F2 adsorbed on Si(100)-(2×1), with one F on each dimer atom, coverage 0.85 per nm², intact by r2SCAN+rVV10 in VASP (remark: not checked against measurements; at best metastable, as a reacted form is lower in r2SCAN+rVV10) => adsorption energy (negative if bound) -0.24 eV
NF3 adsorbed on amorphous SiO2 functionalized with Si-CH3 groups at 4.1 per nm², undissociated, 0.69 molecules/nm² by RPBE-D3//r2SCAN+rVV10 (remark: not checked against measurements; one small patch, and a learned potential made the glass; at best metastable, as a reacted form is lower in r2SCAN+rVV10) => adsorption energy (negative if bound) -0.10 eV
Zr(NMe2)4 adsorbed on hydroxylated α-Al2O3(0001), with 15.3 bridging OH per nm², undissociated, 0.73 molecules/nm² by ωB97M-V//r2SCAN+rVV10 (remark: not checked against measurements) => adsorption energy (negative if bound) -1.50 eV
acetylacetone (enol) adsorbed on GaN(0001), with NH2 on three in four of the top Ga atoms and NH3 on the rest, undissociated, 0.95 molecules/nm² by ωB97M-V//r2SCAN+rVV10 (remark: not checked against measurements; the slab has an unscreened polarization field) => adsorption energy (negative if bound) -0.68 eV
BuPO3H2 adsorbed on TiN(111), with a full layer of O in the places of the next N, coverage 0.68 per nm², intact by rev-vdW-DF2 (remark: not checked against measurements; an idealized termination; at best metastable, as a reacted form is lower in r2SCAN+rVV10; a bond of the surface opens) => adsorption energy (negative if bound) -1.86 eV
HfCl4(ads) on bare cubic-phase TaN(100), distorted, undissociated, 0.65 molecules/nm² by RPA@PBEsol//r2SCAN+rVV10 (remark: not checked against measurements; the thin slab distorts; the surface is metastable, as it has a lower form) => adsorption energy (negative if bound) -3.85 eV
Ni(CO)4 on Al/Ni-terminated NiAl(110) with 4.3 preadsorbed CO per nm², in-plane cell area 0.94 nm² by rev-vdW-DF2 (remark: this method missed its lab check on clean surfaces; an adsorbed state may be short-lived; it may split as it lands) => adsorption energy (negative if bound) -0.43 eV, change in adsorption energy from the clean surface (positive if weaker) 0.12 eV
Ru(Me-amd)2(CO)2 adsorbed on Ru(10-15), Me-amd: N,N'-dimethylacetamidinate by optB88-vdW//rev-vdW-DF2 (remark: the same calculation in rev-vdW-DF2 missed its lab check; some starts fell apart, so it may be short-lived) => adsorption energy (negative if bound) -5.54 eV, formation energy (against Ru(s), CH4(g), NH3(g), H2O(g) and H2(g)) 7.14 eV
BH2Cl on Mo(321) by optB88-vdW//rev-vdW-DF2 (remark: the same calculation in rev-vdW-DF2 missed its lab check; some starts fell apart, so it may be short-lived) => adsorption energy (negative if bound) -2.54 eV, formation energy (against BH3(g), HCl(g) and H2(g)) -3.49 eV
SiMe3Cl adsorbed on hydroxylated monoclinic HfO2(-111), with 2.3 terminal OH, 2.3 bridging OH and 2.3 H2O per nm², undissociated, 0.76 molecules/nm² by RPA+rSE@PBEsol//r2SCAN+rVV10 (remark: not checked against measurements) => adsorption energy (negative if bound) -0.64 eV
Hf(NMe2)4 adsorbed on bare Ge(100), with buckled dimers (p(2×2)), undissociated, 0.78 molecules/nm² by rev-vdW-DF2//r2SCAN+rVV10 (remark: the same calculation in r2SCAN+rVV10 missed its lab check) => adsorption energy (negative if bound) -2.23 eV
ScCl3 adsorbed on Al/Sc-terminated Al3Sc(111) precovered with 10.3 H per nm², 1.16 nm² cell by r2SCAN+rVV10//rev-vdW-DF2 (remark: the same calculation in rev-vdW-DF2 missed its lab check on clean surfaces) => adsorption energy (negative if bound) -2.51 eV, change in adsorption energy from the clean surface (positive if weaker) 0.61 eV
Ir(EtCp)(chd) adsorbed on Ir(211), chd: 1,3-cyclohexadiene by rev-vdW-DF2 (remark: this method missed its lab check) => adsorption energy (negative if bound) -4.97 eV, formation energy (against Ir(s), CH4(g) and H2(g)) 9.22 eV
β-Si3N4(0001) with 6.0 Si-H and 6.0 NH per nm² and adsorbed HCl, undissociated, 0.67 molecules/nm² by RPA+rSE@PBEsol//r2SCAN+rVV10 (remark: not checked against measurements) => adsorption energy (negative if bound) -0.27 eV
AlMe2Cl adsorbed on hydroxylated β-Ga2O3(010), with 5.8 terminal OH and 5.8 bridging OH per nm², undissociated, 0.73 molecules/nm² by rev-vdW-DF2//r2SCAN+rVV10 (remark: not checked against measurements; counts from the monomer, though the vapour can be largely dimers) => adsorption energy (negative if bound) -1.76 eV
O adatom on amorphous InGaZnO4 with 6.9 OH/nm², adsorbate loading of 0.86 per nm² by rev-vdW-DF2//r2SCAN+rVV10 (remark: not checked against measurements; one small patch, and a learned potential made the glass; the surface is metastable, as it has a lower form; a bond of the surface opens) => adsorption energy (negative if bound) -2.62 eV, adsorption energy (against half a free O2 molecule) 0.46 eV
chd adsorbed on Al-terminated RuAl(100) precovered with 9.3 Al per nm², 1.07 nm² cell, chd: 1,3-cyclohexadiene by rev-vdW-DF2 (remark: this method missed its lab check on clean surfaces) => adsorption energy (negative if bound) -1.44 eV, change in adsorption energy from the clean surface (positive if weaker) 0.31 eV
thiophene adsorbed on bare anatase TiO2(101), coverage 0.86 per nm², intact by r2SCAN+rVV10 (remark: not checked against measurements) => adsorption energy (negative if bound) -0.68 eV
F adsorption on bare α-MoO3(010), adsorbate loading of 0.77 per nm² by ωB97M-V//r2SCAN+rVV10 (remark: not checked against measurements) => adsorption energy (negative if bound) -0.42 eV, adsorption energy (against half a free F2 molecule) 0.40 eV
HI on W(110) by r2SCAN+rVV10//rev-vdW-DF2 (remark: the same calculation in rev-vdW-DF2 missed its lab check) => adsorption energy (negative if bound) -0.99 eV
CH2CO adsorbed on Si-terminated CoSi2(111) by optB88-vdW//rev-vdW-DF2 (remark: the same calculation in rev-vdW-DF2 missed its lab check) => adsorption energy (negative if bound) -1.64 eV, formation energy (against CH4(g), H2O(g) and H2(g)) 2.14 eV
AlCl3 adsorbed on hydroxylated wurtzite ZnO(0001) with 5.6 bridging OH per nm², undissociated, 0.92 molecules/nm² by HSE06-D3//r2SCAN+rVV10 (remark: not checked against measurements; partly dissociated, with a bond stretched by over 18%; the slab has an unscreened polarization field; counts from the monomer, though the vapour can be largely dimers; at best metastable, as a reacted form is lower in r2SCAN+rVV10; a bond of the surface opens) => adsorption energy (negative if bound) -4.16 eV
O3 on free-standing monolayer MoS2 with 1/16 of the top-layer S atoms removed, undissociated, 0.72 molecules/nm² by HSE06-D3//r2SCAN+rVV10 (remark: not checked against measurements; at best metastable, as a reacted form is lower in r2SCAN+rVV10) => adsorption energy (negative if bound) -2.35 eV
HI on Ni(111) by optB88-vdW//rev-vdW-DF2 (remark: the same calculation in rev-vdW-DF2 missed its lab check; some starts fell apart, so it may be short-lived) => adsorption energy (negative if bound) -0.59 eV
HfCl4 on AlN(10-10) with full NH2 coverage of the top Al atoms and full H coverage of the top N atoms (one per atom), undissociated, 1.08 molecules/nm² by ωB97M-V//r2SCAN+rVV10 (remark: not checked against measurements) => adsorption energy (negative if bound) -2.40 eV
H2 on Si0.5Ge0.5(100)-(2×1):Cl, one Cl on every dimer atom, undissociated, 0.82 molecules/nm² by HSE06-D3//r2SCAN+rVV10 (remark: not checked against measurements; one random arrangement of the alloy) => adsorption energy (negative if bound) -0.06 eV
HBr adsorbed on bare monoclinic ZrO2(-111), coverage 0.75 per nm², intact by rev-vdW-DF2//r2SCAN+rVV10 (remark: not checked against measurements; at best metastable, as a reacted form is lower in r2SCAN+rVV10) => adsorption energy (negative if bound) -0.39 eV
SiH3(NMe2) adsorbed on bare In0.5Ga0.5As(110), undissociated, 0.69 molecules/nm² by ωB97M-V//r2SCAN+rVV10 (remark: the same calculation in r2SCAN+rVV10 missed its lab check; the alloy is an ordered stand-in) => adsorption energy (negative if bound) -1.15 eV
SiCl3N(C(CH3)(NCH(CH3)2))(CH(CH3)2) on the Co/Si-terminated CoSi(100) surface by optB88-vdW//rev-vdW-DF2 (remark: the same calculation in rev-vdW-DF2 missed its lab check; a lower, chelated state may have been missed) => adsorption energy (negative if bound) -1.06 eV, formation energy (against CH4(g), NH3(g), SiH4(g), HCl(g) and H2(g)) 2.47 eV
N(CH3)3 on Cu(111) by rev-vdW-DF2 (remark: this method missed its lab check) => adsorption energy (negative if bound) -0.82 eV, formation energy (against CH4(g), NH3(g) and H2(g)) 1.80 eV